We ran HSE06 with spin–orbit coupling on an InₓAl₁₋ₓP (x = 0.3125)/AlAs₁₋ₓPₓ (x = 0.625) heterostructure grown on GaAs(001) and found that its conduction band lineup (AlAs₀.₃₇₅P₀.₆₂₅ measured from In₀.₃₁₂₅Al₀.₆₈₇₅P) is -0.138 eV, its valence band lineup (In₀.₃₁₂₅Al₀.₆₈₇₅P measured from AlAs₀.₃₇₅P₀.₆₂₅) is -0.0532 eV, its calculated E_g(In₀.₃₁₂₅Al₀.₆₈₇₅P) is 2.09 eV and its calculated E_g(AlAs₀.₃₇₅P₀.₆₂₅) is 1.90 eV. We ran HSE06 with spin–orbit coupling on an indium phosphide/cadmium sulfide heterostructure grown on InP(110) (remark: this method failed a lab check: barrier for electrons) and found that its conduction band lineup (CdS measured from InP) is -0.207 eV. Experiment gives the interface of InP with CdS a conduction band offset of 0.3 eV (CdS's edge is the higher, (110) face, crystalline CdS on InP(110), photoemission). We ran HSE06 with spin–orbit coupling on InAs/Al0.1875Ga0.8125Sb on GaSb(001) and found that its conduction band lineup (Al₀.₁₈₇₅Ga₀.₈₁₂₅Sb measured from InAs) is 1.02 eV, its valence band lineup (InAs measured from Al₀.₁₈₇₅Ga₀.₈₁₂₅Sb) is -0.487 eV, its calculated E_g(InAs) is 0.263 eV and its calculated E_g(Al₀.₁₈₇₅Ga₀.₈₁₂₅Sb) is 0.800 eV. We ran HSE06 with spin–orbit coupling on an aluminum arsenide/AlAs₁₋ₓSbₓ (x = 0.3125) heterostructure grown on In₀.₁₈₇₅Al₀.₈₁₂₅As(001) and found that its conduction band lineup (AlAs₀.₆₈₇₅Sb₀.₃₁₂₅ measured from AlAs) is 0.0810 eV, its valence band lineup (AlAs measured from AlAs₀.₆₈₇₅Sb₀.₃₁₂₅) is -0.480 eV, its calculated E_g(AlAs) is 1.87 eV and its calculated E_g(AlAs₀.₆₈₇₅Sb₀.₃₁₂₅) is 1.47 eV. We ran HSE06 with spin–orbit coupling on an InₓAl₁₋ₓP (x = 0.6875)/GaAs₁₋ₓSbₓ (x = 0.1875) heterostructure grown on GaAs(001) and found that its conduction band lineup (GaAs₀.₈₁₂₅Sb₀.₁₈₇₅ measured from In₀.₆₈₇₅Al₀.₃₁₂₅P) is -0.297 eV, its valence band lineup (In₀.₆₈₇₅Al₀.₃₁₂₅P measured from GaAs₀.₈₁₂₅Sb₀.₁₈₇₅) is -0.850 eV, its calculated E_g(In₀.₆₈₇₅Al₀.₃₁₂₅P) is 2.14 eV and its calculated E_g(GaAs₀.₈₁₂₅Sb₀.₁₈₇₅) is 0.989 eV. When ZnO/Mg0.125Cd0.0625Zn0.8125O on ZnO(10−10) is calculated with HSE06 with spin–orbit coupling, the conduction band lineup (Mg₀.₁₂₅Cd₀.₀₆₂₅Zn₀.₈₁₂₅O measured from ZnO) is 0.0117 eV, the calculated E_g(ZnO) is 2.47 eV and the calculated E_g(Mg₀.₁₂₅Cd₀.₀₆₂₅Zn₀.₈₁₂₅O) is 2.55 eV. We ran HSE06 with spin–orbit coupling on Zn0.1875Cd0.8125Se/Zn0.3125Cd0.25Mg0.4375Se on InP(001) and found that its conduction band lineup (Zn₀.₃₁₂₅Cd₀.₂₅Mg₀.₄₃₇₅Se measured from Zn₀.₁₈₇₅Cd₀.₈₁₂₅Se) is 0.625 eV, its valence band lineup (Zn₀.₁₈₇₅Cd₀.₈₁₂₅Se measured from Zn₀.₃₁₂₅Cd₀.₂₅Mg₀.₄₃₇₅Se) is 0.396 eV, its calculated E_g(Zn₀.₁₈₇₅Cd₀.₈₁₂₅Se) is 1.46 eV and its calculated E_g(Zn₀.₃₁₂₅Cd₀.₂₅Mg₀.₄₃₇₅Se) is 2.48 eV. When a germanium/zinc selenide heterostructure grown on Ge(110) is calculated with HSE06 with spin–orbit coupling (remark: this method failed a lab check: barrier for electrons), the conduction band lineup (ZnSe measured from Ge) is 0.0484 eV. Experiment gives the interface of Ge with ZnSe a conduction band offset of 0.51 eV (in size, average value, amorphous and crystalline Ge, photoemission). When BaZrO3/Ba0.5Sr0.5ZrO3 on LaLuO3(001) is calculated with a dielectric-dependent hybrid with spin–orbit coupling (remark: this method failed a lab check: barrier for electrons), the conduction band lineup (Ba₀.₅Sr₀.₅ZrO₃ measured from BaZrO₃) is 0.207 eV. When Sr0.5Pb0.5ZrO3/PbZrO3 on Sr0.5Pb0.5ZrO3(001) is calculated with a dielectric-dependent hybrid with spin–orbit coupling (remark: this method failed a lab check: barrier for electrons), the conduction band lineup (PbZrO₃ measured from Sr₀.₅Pb₀.₅ZrO₃) is -0.817 eV. We ran a dielectric-dependent hybrid with spin–orbit coupling on β-Al1.5Ga0.5O3/β-Al0.5Ga1.5O3 on β-Al1.5Ga0.5O3(−201) and found that its conduction band lineup (β-Al₀.₅Ga₁.₅O₃ measured from β-Al₁.₅Ga₀.₅O₃) is -0.958 eV, its calculated E_g(β-Al₁.₅Ga₀.₅O₃) is 7.04 eV and its calculated E_g(β-Al₀.₅Ga₁.₅O₃) is 5.75 eV. We ran HSE06 with spin–orbit coupling on an InₓGa₁₋ₓAs (x = 0.5)/In₀.₃₁₂₅Al₀.₂₅Ga₀.₄₃₇₅As₀.₇₅Sb₀.₂₅ heterostructure grown on InP(001) and found that its conduction band lineup (In₀.₃₁₂₅Al₀.₂₅Ga₀.₄₃₇₅As₀.₇₅Sb₀.₂₅ measured from In₀.₅Ga₀.₅As) is 0.329 eV, its valence band lineup (In₀.₅Ga₀.₅As measured from In₀.₃₁₂₅Al₀.₂₅Ga₀.₄₃₇₅As₀.₇₅Sb₀.₂₅) is -0.150 eV, its calculated E_g(In₀.₅Ga₀.₅As) is 0.652 eV and its calculated E_g(In₀.₃₁₂₅Al₀.₂₅Ga₀.₄₃₇₅As₀.₇₅Sb₀.₂₅) is 0.832 eV. When a Si₀.₇₁₈₇₅Ge₀.₁₅₆₂₅Sn₀.₁₂₅/Si₀.₇₈₁₂₅Ge₀.₁₅₆₂₅Sn₀.₀₆₂₅ heterostructure grown on Si₀.₈₇₅Sn₀.₁₂₅(001) is calculated with HSE06 with spin–orbit coupling, the conduction band lineup (Si₀.₇₈₁₂₅Ge₀.₁₅₆₂₅Sn₀.₀₆₂₅ measured from Si₀.₇₁₈₇₅Ge₀.₁₅₆₂₅Sn₀.₁₂₅) is -0.129 eV, the valence band lineup (Si₀.₇₁₈₇₅Ge₀.₁₅₆₂₅Sn₀.₁₂₅ measured from Si₀.₇₈₁₂₅Ge₀.₁₅₆₂₅Sn₀.₀₆₂₅) is 0.154 eV, the calculated E_g(Si₀.₇₁₈₇₅Ge₀.₁₅₆₂₅Sn₀.₁₂₅) is 0.826 eV and the calculated E_g(Si₀.₇₈₁₂₅Ge₀.₁₅₆₂₅Sn₀.₀₆₂₅) is 0.851 eV. When GaAs/GaAs0.375P0.625 on Al0.5Ga0.5P(001) is calculated with HSE06 with spin–orbit coupling, the conduction band lineup (GaAs₀.₃₇₅P₀.₆₂₅ measured from GaAs) is 0.0234 eV, the valence band lineup (GaAs measured from GaAs₀.₃₇₅P₀.₆₂₅) is 0.417 eV, the calculated E_g(GaAs) is 1.48 eV and the calculated E_g(GaAs₀.₃₇₅P₀.₆₂₅) is 1.92 eV. When an indium phosphide/InAs₁₋ₓPₓ (x = 0.875) heterostructure grown on InP(001) is calculated with HSE06 with spin–orbit coupling, the conduction band lineup (InAs₀.₁₂₅P₀.₈₇₅ measured from InP) is -0.0583 eV, the valence band lineup (InP measured from InAs₀.₁₂₅P₀.₈₇₅) is -0.0918 eV, the calculated E_g(InP) is 1.38 eV and the calculated E_g(InAs₀.₁₂₅P₀.₈₇₅) is 1.23 eV. When an In₀.₃₁₂₅Ga₀.₆₈₇₅As₀.₉₃₇₅P₀.₀₆₂₅/gallium arsenide heterostructure grown on In₀.₁₂₅Al₀.₈₇₅As(001) is calculated with HSE06 with spin–orbit coupling, the conduction band lineup (GaAs measured from In₀.₃₁₂₅Ga₀.₆₈₇₅As₀.₉₃₇₅P₀.₀₆₂₅) is 0.226 eV, the valence band lineup (In₀.₃₁₂₅Ga₀.₆₈₇₅As₀.₉₃₇₅P₀.₀₆₂₅ measured from GaAs) is 0.00676 eV, the calculated E_g(In₀.₃₁₂₅Ga₀.₆₈₇₅As₀.₉₃₇₅P₀.₀₆₂₅) is 0.905 eV and the calculated E_g(GaAs) is 1.14 eV. When KNbO3/PbTiO3 on SrTiO3(001) is calculated with a dielectric-dependent hybrid with spin–orbit coupling (remark: this method failed a lab check: barrier for electrons), the conduction band lineup (PbTiO₃ measured from KNbO₃) is 0.537 eV. We ran a dielectric-dependent hybrid with spin–orbit coupling on SrZrO3/PbHfO3 on KTaO3(001) (remark: this method failed a lab check: barrier for electrons) and found that its conduction band lineup (PbHfO₃ measured from SrZrO₃) is -1.57 eV. When an In₀.₂₅Al₀.₁₈₇₅Ga₀.₅₆₂₅As/In₀.₅₆₂₅Al₀.₄₃₇₅As₀.₇₅P₀.₂₅ heterostructure grown on GaAs(001) is calculated with HSE06 with spin–orbit coupling, the conduction band lineup (In₀.₅₆₂₅Al₀.₄₃₇₅As₀.₇₅P₀.₂₅ measured from In₀.₂₅Al₀.₁₈₇₅Ga₀.₅₆₂₅As) is 0.144 eV, the valence band lineup (In₀.₂₅Al₀.₁₈₇₅Ga₀.₅₆₂₅As measured from In₀.₅₆₂₅Al₀.₄₃₇₅As₀.₇₅P₀.₂₅) is 0.185 eV, the calculated E_g(In₀.₂₅Al₀.₁₈₇₅Ga₀.₅₆₂₅As) is 1.26 eV and the calculated E_g(In₀.₅₆₂₅Al₀.₄₃₇₅As₀.₇₅P₀.₂₅) is 1.59 eV. When a gallium phosphide/GaAs₁₋ₓPₓ (x = 0.125) heterostructure grown on GaP(001) is calculated with HSE06 with spin–orbit coupling, the conduction band lineup (GaAs₀.₈₇₅P₀.₁₂₅ measured from GaP) is -0.00594 eV, the valence band lineup (GaP measured from GaAs₀.₈₇₅P₀.₁₂₅) is -0.649 eV, the calculated E_g(GaP) is 2.22 eV and the calculated E_g(GaAs₀.₈₇₅P₀.₁₂₅) is 1.56 eV. We ran HSE06 with spin–orbit coupling on an AlₓGa₁₋ₓSb (x = 0.1875)/InAs₁₋ₓSbₓ (x = 0.0625) heterostructure grown on GaSb(001) and found that its conduction band lineup (InAs₀.₉₃₇₅Sb₀.₀₆₂₅ measured from Al₀.₁₈₇₅Ga₀.₈₁₂₅Sb) is -1.02 eV, its valence band lineup (Al₀.₁₈₇₅Ga₀.₈₁₂₅Sb measured from InAs₀.₉₃₇₅Sb₀.₀₆₂₅) is 0.426 eV, its calculated E_g(Al₀.₁₈₇₅Ga₀.₈₁₂₅Sb) is 0.800 eV and its calculated E_g(InAs₀.₉₃₇₅Sb₀.₀₆₂₅) is 0.208 eV. When Zn0.6875Cd0.3125Se/Zn0.5625Cd0.1875Mg0.25S0.625Se0.375 on Zn0.75Cd0.25Se(001) is calculated with HSE06 with spin–orbit coupling, the conduction band lineup (Zn₀.₅₆₂₅Cd₀.₁₈₇₅Mg₀.₂₅S₀.₆₂₅Se₀.₃₇₅ measured from Zn₀.₆₈₇₅Cd₀.₃₁₂₅Se) is 0.306 eV, the valence band lineup (Zn₀.₆₈₇₅Cd₀.₃₁₂₅Se measured from Zn₀.₅₆₂₅Cd₀.₁₈₇₅Mg₀.₂₅S₀.₆₂₅Se₀.₃₇₅) is 0.450 eV, the calculated E_g(Zn₀.₆₈₇₅Cd₀.₃₁₂₅Se) is 1.91 eV and the calculated E_g(Zn₀.₅₆₂₅Cd₀.₁₈₇₅Mg₀.₂₅S₀.₆₂₅Se₀.₃₇₅) is 2.66 eV. When a Ge₁₋ₓSnₓ (x = 0.125)/Si₁₋ₓGeₓ (x = 0.46875) heterostructure grown on Ge(001) is calculated with HSE06 with spin–orbit coupling, the conduction band lineup (Si₀.₅₃₁₂₅Ge₀.₄₆₈₇₅ measured from Ge₀.₈₇₅Sn₀.₁₂₅) is -0.295 eV, the valence band lineup (Ge₀.₈₇₅Sn₀.₁₂₅ measured from Si₀.₅₃₁₂₅Ge₀.₄₆₈₇₅) is 0.557 eV and the calculated E_g(Si₀.₅₃₁₂₅Ge₀.₄₆₈₇₅) is 0.646 eV. We ran HSE06 with spin–orbit coupling on an In₀.₅₆₂₅Al₀.₄₃₇₅As₀.₈₁₂₅P₀.₁₈₇₅/indium phosphide heterostructure grown on InP(001) and found that its conduction band lineup (InP measured from In₀.₅₆₂₅Al₀.₄₃₇₅As₀.₈₁₂₅P₀.₁₈₇₅) is -0.218 eV, its valence band lineup (In₀.₅₆₂₅Al₀.₄₃₇₅As₀.₈₁₂₅P₀.₁₈₇₅ measured from InP) is 0.154 eV, its calculated E_g(In₀.₅₆₂₅Al₀.₄₃₇₅As₀.₈₁₂₅P₀.₁₈₇₅) is 1.45 eV and its calculated E_g(InP) is 1.38 eV.